Computed values

Q: What does LAK on r²SCAN geometries give for an In atom (neighbours O at 2.06, 2.13, 2.14, 2.19, 2.26 and 2.53 Å; nearest metal Ga at 3.07 Å; 4.97 Å from the defect) at an O vacancy with one H 4.0 Å away (charge 0; as H on metal; the missing O was bonded to 2 In and 2 Ga; the metals nearest to the vacant site are In at 1.7 Å, Zn at 1.8 Å, Ga at 2.2 Å, Ga at 3.2 Å and Ga at 3.6 Å) in amorphous In-Ga-Zn oxide (In:Ga:Zn = 2:3:1) (remark: a learned potential made the glass; it may ionize in a larger cell; this form is never the stable one in HSE06)?
A: The s contribution to the local spin moment in the PAW sphere is 0.003 electrons, the p spin population ρp inside the atom's PAW sphere is 0.001 electrons and the d-orbital spin population in the atom's PAW sphere is 0.000 electrons.

Task: estimate the DFT (r2SCAN) result for an O atom (neighbours Ga at 1.78 Å (which has 3 O), Zn at 1.94 Å (5 O), Zn at 2.03 Å (5 O); 3.08 Å from the defect) at an O vacancy holding one H (charge 0; as H on metal; the missing O was bonded to 1 In and 2 Ga; nearest metals Ga at 1.7 Å, In at 2.2 Å, Ga at 2.9 Å, Ga at 3.2 Å and Ga at 3.6 Å) in amorphous In-Ga-Zn-O (In:Ga:Zn = 1:4:1) (remark: a learned potential made the glass; it may ionize in a larger cell; this form is never the stable one in HSE06).
Answer: s contribution to the local spin moment in the PAW sphere 0.005 electrons and p spin population ρp inside the atom's PAW sphere 0.080 electrons

Q: What does DFT (r2SCAN) give for an H atom (neighbours Ga at 1.56 Å (which has 3 O); nearest O at 2.73 and 2.87 Å) at an O vacancy holding one H (charge 0; as H on metal; the missing O was bonded to 1 In and 2 Ga; nearest metals Ga at 1.8 Å, Ga at 2.3 Å, Ga at 3.1 Å, In at 3.4 Å and Ga at 3.5 Å) in amorphous In-Ga-Zn-O (In:Ga:Zn = 1:2:1) (remark: a learned potential made the glass; this form is never the stable one in HSE06)?
A: The s contribution to the local spin moment in the PAW sphere is 0.003 electrons.

Q: What does DFT (r2SCAN) give for a Ga atom (neighbours O at 1.85, 1.86, 1.86 and 1.86 Å; nearest metal In at 2.97 Å; 3.5 Å from the defect) at an O vacancy holding one H (charge 0; as H on metal; the missing O was bonded to 1 In, 1 Ga and 1 Zn; nearest metals In at 2.1 Å, Zn at 2.1 Å, Ga at 3.0 Å, Ga at 3.5 Å and Zn at 3.7 Å) in low-density amorphous InGaZnO₄ (4.75 g/cm³) (remark: a learned potential made the glass; this form is never the stable one in HSE06)?
A: The s contribution to the local spin moment in the PAW sphere is 0.003 electrons, the p spin population ρp inside the atom's PAW sphere is -0.001 electrons and the d-orbital spin population in the atom's PAW sphere is 0.002 electrons.

Q: What does HSE06 on r²SCAN geometries give for an O atom (neighbours Ga at 1.93 Å (which has 4 O), Zn at 1.99 Å (4 O), Ga at 2.06 Å (3 O), Ga at 2.19 Å (5 O); 3.43 Å from the defect) at an O vacancy holding one H (charge 0; as H on metal; the missing O was bonded to 2 Ga and 1 Zn; nearest metals Ga at 1.8 Å, Ga at 1.8 Å, Ga at 3.5 Å, Zn at 3.6 Å and Zn at 3.6 Å) in amorphous gallium zinc oxide with an atomic Ga:Zn ratio of 1:1 (remark: a learned potential made the glass; this form is never the stable one in HSE06)?
A: The s contribution to the local spin moment in the PAW sphere is 0.013 electrons and the p spin population ρp inside the atom's PAW sphere is 0.071 electrons.

Q: What does DFT (r2SCAN) give for an O atom (neighbours Ga at 1.90 Å (which has 3 O), In at 2.16 Å (6 O), In at 2.20 Å (5 O); 4.43 Å from the defect) at an O vacancy holding one H (charge 0; as H on metal; the missing O was bonded to 1 In and 2 Ga; nearest metals Ga at 1.8 Å, In at 2.1 Å, Ga at 2.8 Å, In at 3.5 Å and Ga at 3.7 Å) in amorphous In-Ga oxide (In:Ga = 1:1) (remark: a learned potential made the glass; it may ionize in a larger cell; this form is never the stable one in HSE06)?
A: The s contribution to the local spin moment in the PAW sphere is 0.007 electrons and the p spin population ρp inside the atom's PAW sphere is 0.057 electrons.

Task: estimate the DFT (r2SCAN) result for an In atom (neighbours O at 2.10, 2.10, 2.11, 2.28 and 2.32 Å; nearest metal Zn at 3.11 Å; 4.26 Å from the defect) at an O vacancy holding one H (charge 0; as H on metal; the missing O was bonded to 1 In, 2 Ga and 1 Zn; nearest metals Zn at 1.7 Å, Ga at 1.9 Å, Ga at 2.3 Å, In at 2.7 Å and Ga at 3.2 Å) in amorphous In-Ga-Zn-O (In:Ga:Zn = 1:3:6) (remark: a learned potential made the glass; it may ionize in a larger cell; this form is never the stable one in HSE06).
Answer: s contribution to the local spin moment in the PAW sphere 0.011 electrons, p spin population ρp inside the atom's PAW sphere 0.003 electrons and d-orbital spin population in the atom's PAW sphere 0.000 electrons